Calculated properties

Formula & System & Theory & Remark & Reaction enthalpy at 298 K [eV] \\
\hline
the reaction Zn(C2H5)2(g) + MoO2Br2(g) → Mo(s) + ZnBr2(g) + C2H6(g) + 2 CO(g) + 2 H2(g) & - & ωB97M-V with measured sublimation enthalpies & this method missed its lab check & -0.79 \\
reaction Rh(acac)(cod)(g) + 3/4 AlH3(N(CH3)3)(g) → Rh(s) + 3/4 AlH3(g) + CH2CO(g) + 23/4 C2H4(g) + 3/4 HCN(g) + CO(g) & acac: acetylacetonate, cod: 1,5-cyclooctadiene & ωB97M(2) with measured sublimation enthalpies & the same calculation in ωB97M-V missed its lab check & 7.01 \\
ruthenium deposition via RuO$_4$(g) + 4 H$_2$(g) → Ru(s) + 4 H$_2$O(g) & - & CCSD(T) with measured sublimation enthalpies & - & -7.99 \\
the reaction Ir(Me-amd)(CO)2(g) + 1/2 O3(g) → Ir(s) + CH3NC(CH3)NCH2(g) + 2 CO(g) + 1/2 O2(g) + 1/2 H2O(g) & Me-amd: N,N'-dimethylacetamidinate & ωB97M-V with measured sublimation enthalpies & this method missed its lab check & -0.49 \\
reaction Ti(N(CH3)2)2Cl2(g) + 2 SiCl4(g) + 4 H2(g) → TiSi2(s) + 2 CH3NCH2(g) + 10 HCl(g) & - & CCSD(T) with measured sublimation enthalpies and rev-vdW-DF2's formation energy of the solid & - & 9.65 \\
process that consumes Mo(CO)6(g), 2 SiCl4(g) and 4 H2(g) to deposit MoSi2(s) and evolve 6 CO(g) and 8 HCl(g) & - & ωB97M-V with measured sublimation enthalpies and rev-vdW-DF2's formation energy of the solid & this method missed its lab check & 6.85 \\